DFT results

## CaO6SiTe [P312, #149]
the RPA on the rivals' mixture (on r2SCAN's orbitals) results
energy above the mixture of competing phases (RPA): -4 meV per atom